Simulation summary

1. Sc2Al2C2Sn [R3m, rhombohedral]: SevenNet-0 (machine-learned potential) shear modulus (Hill average) 21.88 GPa, Young's modulus (Hill average) 60.41 GPa, elastic constant C11 117.4 GPa, elastic constant C12 94.28 GPa, elastic constant C13 42.79 GPa, elastic constant C33 164.3 GPa
2. HfSi [Cmmm], on the lattice of TiSi: PET-MAD-S 1.6 (machine-learned potential) shear modulus (Hill average) 84.23 GPa, Young's modulus (Hill average) 223.8 GPa, Poisson's ratio (Hill average) 0.328, longitudinal speed of sound in a polycrystal 5.280 km/s, transverse speed of sound in a polycrystal 2.670 km/s, elastic Debye temperature 365.3 K
3. Al2AsSb [P3m1]: DFT (PBEsol) shear modulus (Hill average) 31.92 GPa, Young's modulus (Hill average) 81.48 GPa, elastic constant C11 107.0 GPa, elastic constant C12 41.24 GPa, elastic constant C13 30.98 GPa
4. Ti2NbCP2 [P3m1]: SevenNet-l3i5 (machine-learned potential) shear modulus (Hill average) 69.49 GPa, Young's modulus (Hill average) 182.5 GPa, elastic constant C11 238.2 GPa, elastic constant C12 84.33 GPa, elastic constant C13 148.6 GPa, elastic constant C33 248.2 GPa
5. HfNbC2 [Fmmm, orthorhombic]: PET-OMat-S (machine-learned potential) shear modulus (Hill average) 173.9 GPa, Young's modulus (Hill average) 425.8 GPa, highest zone-centre vibration of the computed cell 657.0 cm⁻¹, energy relative to the Pmmn order -0.952 meV/atom
6. InGaP2 [R3m, rhombohedral], lattice fixed to that of InGaAs2: MACE-MPA-0 (machine-learned potential) shear modulus (Hill average) 29.13 GPa, Young's modulus (Hill average) 70.71 GPa, elastic constant C11 81.49 GPa, elastic constant C12 21.75 GPa, elastic constant C13 17.61 GPa, elastic constant C33 94.06 GPa
7. Hf2V3N5 [R-3m, rhombohedral]: MACE-MPA-0 (machine-learned potential) shear modulus (Hill average) 119.3 GPa, Young's modulus (Hill average) 309.1 GPa, elastic constant C11 387.5 GPa, elastic constant C12 167.8 GPa, elastic constant C13 185.9 GPa, elastic constant C33 424.6 GPa
8. TaNb3CP3 [R3m, rhombohedral]: MACE-MPA-0 (machine-learned potential) shear modulus (Hill average) 64.34 GPa, Young's modulus (Hill average) 170.2 GPa, elastic constant C11 305.0 GPa, elastic constant C12 106.0 GPa, elastic constant C13 121.0 GPa, elastic constant C33 178.9 GPa
9. CsCl-type RhMg [Pm-3m, cubic]: MACE-MPA-0 (machine-learned potential) shear modulus (Hill average) 57.23 GPa, Young's modulus (Hill average) 145.7 GPa, elastic constant C11 162.8 GPa, elastic constant C12 78.61 GPa, elastic constant C44 70.28 GPa, Poisson's ratio (Hill average) 0.273
10. MgHg3S2Se2 [Cm, monoclinic]: PET-OMAD-S (machine-learned potential) shear modulus (Hill average) 14.00 GPa, Young's modulus (Hill average) 38.57 GPa
11. W6PtCo [Pm-3]: EAM (force field) shear modulus (Hill average) 123.0 GPa, Young's modulus (Hill average) 320.4 GPa, elastic constant C11 509.7 GPa, elastic constant C12 151.5 GPa, elastic constant C44 95.21 GPa
12. B2 TiZn [Pm-3m], started as Pmma: MACE-MPA-0 (machine-learned potential) shear modulus (Hill average) 53.89 GPa, Young's modulus (Hill average) 138.6 GPa, elastic constant C11 132.0 GPa, elastic constant C12 95.62 GPa, elastic constant C44 107.0 GPa, energy relative to the CsCl type structure 0.00 meV/atom
13. cristobalite-type aluminum orthophosphate [I-4, tetragonal]: DFT-LDA shear modulus (Hill average) 19.69 GPa, Young's modulus (Hill average) 43.24 GPa, elastic constant C11 61.85 GPa, elastic constant C12 -28.01 GPa, elastic constant C13 11.92 GPa [lab value: AlPO4 (berlinite, P3121): shear modulus 33 GPa (298 K, isotropic average, constant electric field)]
14. Sc3GaC [Pm-3m]: PET-OMat-S (machine-learned potential) shear modulus (Hill average) 82.73 GPa, Young's modulus (Hill average) 193.8 GPa, elastic constant C11 218.6 GPa, elastic constant C12 38.21 GPa, elastic constant C44 78.09 GPa, Poisson's ratio (Hill average) 0.172
15. In4Ga4As7Sb [Amm2, orthorhombic]: PET-OMat-S (machine-learned potential) shear modulus (Hill average) 28.01 GPa, Young's modulus (Hill average) 71.10 GPa
16. Ti2Hf3Nb2C7 [Imm2, orthorhombic]: MACE-MPA-0 (machine-learned potential) shear modulus (Hill average) 191.2 GPa, Young's modulus (Hill average) 465.2 GPa, Poisson's ratio (Hill average) 0.216, longitudinal speed of sound in a polycrystal 7.573 km/s, transverse speed of sound in a polycrystal 4.557 km/s, elastic Debye temperature 662.7 K
17. CaCdAsBr [P-6m2, hexagonal], lattice fixed to that of CaCdAsCl: DFT (PBEsol) shear modulus (Hill average) 7.54 GPa, Young's modulus (Hill average) 21.58 GPa, elastic constant C11 77.29 GPa, elastic constant C12 76.11 GPa, elastic constant C13 13.97 GPa, elastic constant C33 109.2 GPa
18. SnSiC2 [P3m1, trigonal]: PET-MAD-S 1.6+D3(BJ) (machine-learned potential) shear modulus (Hill average) 120.0 GPa, Young's modulus (Hill average) 293.4 GPa, elastic constant C11 346.5 GPa, elastic constant C12 104.3 GPa, elastic constant C13 63.55 GPa, elastic constant C33 433.1 GPa
19. ScGaAl6N8 [C2/m, monoclinic]: MACE-MPA-0 (machine-learned potential) shear modulus (Hill average) 151.8 GPa, Young's modulus (Hill average) 373.0 GPa, Poisson's ratio (Hill average) 0.229, longitudinal speed of sound in a polycrystal 9.846 km/s, transverse speed of sound in a polycrystal 5.838 km/s, elastic Debye temperature 923.4 K
20. YH2F [P4/mmm]: PET-MAD-S 1.6 (machine-learned potential) shear modulus (Hill average) 21.12 GPa, Young's modulus (Hill average) 55.47 GPa, elastic constant C11 100.3 GPa, elastic constant C12 8.52 GPa, elastic constant C13 6.36 GPa, elastic constant C33 233.7 GPa
21. Ge3C [P-6m2, hexagonal]: GFN1-xTB (tight binding) shear modulus (Hill average) 15.54 GPa, Young's modulus (Hill average) 43.64 GPa, elastic constant C11 81.06 GPa, elastic constant C12 72.62 GPa, elastic constant C13 51.23 GPa, elastic constant C33 197.0 GPa
22. Ba2ScTaO6 [P4/mmm, tetragonal]: DFT (PBE) shear modulus (Hill average) 92.51 GPa, Young's modulus (Hill average) 228.6 GPa, elastic constant C11 299.2 GPa, elastic constant C12 83.70 GPa, elastic constant C13 75.80 GPa
23. NiAuPd2In2 [P3m1]: SevenNet-0 (machine-learned potential) shear modulus (Hill average) 11.57 GPa, Young's modulus (Hill average) 33.68 GPa, elastic constant C11 153.9 GPa, elastic constant C12 125.5 GPa, elastic constant C13 98.16 GPa, elastic constant C33 182.2 GPa
24. NbW [Pm-3m, cubic]: SevenNet-l3i5 (machine-learned potential) shear modulus (Hill average) 55.22 GPa, Young's modulus (Hill average) 154.3 GPa, energy relative to the Cmmm structure -41.99 meV/atom